Calculated properties

Compound & Symmetry & Method & Remark & Energy of mixing ΔE$_{mix}$ (reference states: HfSe and HfS, both in space group P63/mmc) [meV/atom] \\
\hline
Hf$_{6}$SeS$_{5}$ & #189 & LDA & doubtful: it includes the strain energy of another functional's geometry & 10.01 \\
Hf6Se5S & P-62m & LDA & doubtful: it includes the strain energy of another functional's geometry & 9.317 \\